Simulation summary

PBE gives Hf5NbC3N3 (space group P3m1) a calculated VBM–CBM gap of 0.00 eV. r2SCAN predicts that Pd2Ni2GeSi (space group P-6m2) has a calculated VBM–CBM gap of 0.00 eV. HSEsol predicts that cubic CaZrO₃ has a calculated VBM–CBM gap of 4.83 eV. r²SCAN+D3(BJ) gives AgInSn₂ (space group P-3m1, #164) a calculated VBM–CBM gap of 0.00 eV. HSE06@PBE gives LaYAl₂O₆ (space group R32, #155) (under uniaxial strain of -1% in the [0001] direction) a calculated VBM–CBM gap of 6.66 eV. PBEsol gives VNbO4 (space group Cm) a calculated VBM–CBM gap of 0.00 eV. B3LYP predicts that RbKNb₂O₆ (space group P4/mmm, #123) (under uniaxial strain of +0.8% in the [001] direction) has a calculated VBM–CBM gap of 3.13 eV. PBEsol predicts that TaVO₅ (space group P2/m, #10) has a calculated VBM–CBM gap of 0.23 eV.